Computed values

Ca4SnP [P4/mmm]
functional: MACE-MPA-0 (machine-learned potential)
volume per atom: 31 Å^3/atom

CsCl2 [I4/mmm], uniaxially strained by -1% along [100]
functional: GGA-PBEsol
volume per atom: 37 Å^3/atom

BaSr2Te3 [P-3m1]
functional: r²SCAN
volume per atom: 40 Å^3/atom

Sr2Au3Ge [R-3m]
functional: r²SCAN+rVV10
volume per atom: 22 Å^3/atom

SrPdCu4 [F-43m]
functional: MS0
volume per atom: 15 Å^3/atom

FrCsPb2F6 [Fm-3m], (111) biaxial strain, ε = -0.8%
functional: HSE
volume per atom: 23 Å^3/atom

BiSb3STe5 [Pm], -1.2% uniaxial strain along [001]
functional: rVV10
volume per atom: 33 Å^3/atom

SrCaPtZn [F-43m]
functional: PET-MAD-S 1.6 (machine-learned potential)
volume per atom: 24 Å^3/atom

ordered Cd0.5Hg0.5Se [Cm], (001) biaxial strain, ε = -0.75%
functional: PET-MAD-S 1.6+D3(BJ) (machine-learned potential)
volume per atom: 29 Å^3/atom

ScTiP2 [P4/mmm]
functional: r²SCAN
volume per atom: 17 Å^3/atom

CdCuOS [P4/nmm], -0.75% biaxial strain in the (100) plane
functional: SevenNet-0 (machine-learned potential)
volume per atom: 16 Å^3/atom

Cs2Y2CaMgSe6 [Amm2]
functional: r²SCAN
volume per atom: 33 Å^3/atom

Ti2Nb2N3 [I4/mmm]
functional: HSE
volume per atom: 11 Å^3/atom

Al2NP [Cm], -1% uniaxial strain along [100]
functional: GGA-PBEsol
volume per atom: 15 Å^3/atom

RbK2H2F [I4/mmm], (001) biaxial strain, ε = +1.5%
functional: GGA-PBEsol
volume per atom: 22 Å^3/atom

V4Cr [R-3m], at a pressure of 12 GPa
functional: GGA-PBEsol
volume per atom: 12 Å^3/atom

VMg3Se4 [P-43m]
functional: vdW-DF-cx
volume per atom: 28 Å^3/atom

Y4As3N [Pm-3m]
functional: PET-OMat-S (machine-learned potential)
volume per atom: 23 Å^3/atom

ordered FrNaTe0.75Se0.25 [I4mm]
functional: r²SCAN
volume per atom: 40 Å^3/atom

Rb2ThSnS4 [P2/m]
functional: HISS+SOC
volume per atom: 30 Å^3/atom

TiNbCuAl3 [R3m]
functional: r²SCAN
volume per atom: 15 Å^3/atom

SrPbCl4 [R-3m], superlattice period 2 + 2
functional: DFT-LDA
volume per atom: 27 Å^3/atom

CsVN2 [Fd-3m]
functional: optB88-vdW
volume per atom: 18 Å^3/atom

Si5CGe4 [I-4m2], at 12 GPa
functional: MACE-MPA-0 (machine-learned potential)
volume per atom: 17 Å^3/atom